{"compound": "cubic Cu", "space_group": "Fm3̄m, #225", "system": "surface step with line direction [001] on the (110) plane, unreconstructed, one layer high", "method": "LDA on rescaled PBEsol geometries", "remark": "the same calculation in r2SCAN+rVV10 missed its lab check; not converged with the slab's thickness or the k-mesh; sensitive to numerical error, as the lowest step costs so little", "step line energy normalised by that of a step running along [11̄0]": 13.69}
{"compound": "NiSi₂", "system": "open [112̄] step on the (111) surface, fluorite structure, unreconstructed, one layer high", "method": "GGA-PBEsol", "remark": "the same calculation in r2SCAN+rVV10 missed its lab check; not converged with the slab's thickness or the k-mesh", "step energy per unit length relative to that of the close-packed B step (triangular microfacet), as a ratio": 1.70}